DFT results

We ran r2SCAN with a full core hole on an O atom (neighbours Ga at 1.84 Å (which has 4 O), Ga at 1.85 Å (4 O), In at 2.16 Å (5 O); 2.94 Å from the defect) at an O vacancy (charge 0; the missing O was bonded to 2 Ga and 1 Zn; nearest metals Zn at 1.4 Å, Ga at 1.7 Å, Ga at 2.8 Å, Ga at 3.6 Å and In at 3.7 Å) in reduced-density amorphous InGaZnO₄ (ρ = 5.24 g cm⁻³) (broadening width 1 eV, energies corrected to reproduce the experimental peak in ZnO) (remark: not checked against measurements; a learned potential made the glass) and found that its maximum cross-section σ_max of the 1st of 2 O K-edge absorption peaks is 1.01 Mb and its oxygen K-edge photoabsorption cross section at peak 2 of 2 is 0.96 Mb.